Computed values

When one Bi adatom at the triangular-microfaceted B step of the Ag(111) surface is calculated with transition-state theory on r2SCAN+rVV10 (remark: this method missed its lab check on barriers), the rate per path of hopping along the step's foot (25 °C) is 340000 s⁻¹, the rate per path of hopping along the step's foot (100 °C) is 6.9e+06 s⁻¹, the rate per path of hopping along the step's foot (250 °C) is 2.1e+08 s⁻¹ and the rate per path of hopping along the step's foot (400 °C) is 1.4e+09 s⁻¹.
We ran transition-state theory on r2SCAN+rVV10 on a single Co adatom at a B step (with a triangular microfacet) of Ir(111) (remark: this method missed its lab check on barriers) and found that its rate per path of hopping along the step's foot (25 °C) is 620 s⁻¹, its rate per path of hopping along the step's foot (100 °C) is 53000 s⁻¹, its rate per path of hopping along the step's foot (250 °C) is 8.3e+06 s⁻¹ and its rate per path of hopping along the step's foot (400 °C) is 1.4e+08 s⁻¹.
We ran transition-state theory on RPBE on a single Fe adatom at an A step (with a square microfacet) of Ni(111) (remark: the same calculation in r2SCAN+rVV10 missed its lab check on barriers) and found that its rate per path of hopping along the step's foot (25 °C) is 1.7e+06 s⁻¹, its rate per path of hopping along the step's foot (100 °C) is 3.3e+07 s⁻¹, its rate per path of hopping along the step's foot (250 °C) is 9.5e+08 s⁻¹ and its rate per path of hopping along the step's foot (400 °C) is 6.1e+09 s⁻¹.
When one Mg adatom at the triangular-microfaceted B step of the Cu(111) surface is calculated with transition-state theory on PBEsol with r2SCAN+rVV10's prefactor (remark: the same calculation in r2SCAN+rVV10 missed its lab check on barriers), the rate per path of hopping along the step's foot (25 °C) is 2.8e+09 s⁻¹, the rate per path of hopping along the step's foot (100 °C) is 1.1e+10 s⁻¹, the rate per path of hopping along the step's foot (250 °C) is 5.4e+10 s⁻¹ and the rate per path of hopping along the step's foot (400 °C) is 1.3e+11 s⁻¹.
When the Pt monomer at an A step (square microfacet) on Zr(0001) is calculated with transition-state theory on PBEsol (remark: the same calculation in r2SCAN+rVV10 missed its lab check on barriers), the rate per path of hopping along the step's foot (25 °C) is 5500 s⁻¹, the rate per path of hopping along the step's foot (100 °C) is 300000 s⁻¹, the rate per path of hopping along the step's foot (250 °C) is 2.8e+07 s⁻¹ and the rate per path of hopping along the step's foot (400 °C) is 3.5e+08 s⁻¹.
We ran transition-state theory on RPBE with r2SCAN+rVV10's prefactor on a single W adatom at a B step (with a triangular microfacet) of Mg(0001) (remark: the same calculation in r2SCAN+rVV10 missed its lab check on barriers; the adatom is metastable, as it's lower once it enters or rearranges the surface; functionals disagree on its spin; the prefactor is assumed, and may be tenfold off; only a scale, as the barrier is under 3 kT) and found that its rate per path of hopping along the step's foot (400 °C) is 8.4e+10 s⁻¹.
When one Pd adatom at the triangular-microfaceted B step of the Al(111) surface is calculated with transition-state theory on r2SCAN+rVV10 (remark: this method missed its lab check on barriers; the adatom is metastable, as it's lower once it enters or rearranges the surface), the rate per path of hopping along the step's foot (25 °C) is 75 s⁻¹, the rate per path of hopping along the step's foot (100 °C) is 9700 s⁻¹, the rate per path of hopping along the step's foot (250 °C) is 2.4e+06 s⁻¹ and the rate per path of hopping along the step's foot (400 °C) is 5.3e+07 s⁻¹.
When one Rh adatom at the triangular-microfaceted B step of the Hf(0001) surface is calculated with transition-state theory on r2SCAN+rVV10 with PBEsol's prefactor (remark: this method missed its lab check on barriers; the slab's magnetism may be an artefact; only a scale, as the barrier is under 3 kT), the rate per path of hopping along the step's foot (400 °C) is 1.3e+11 s⁻¹.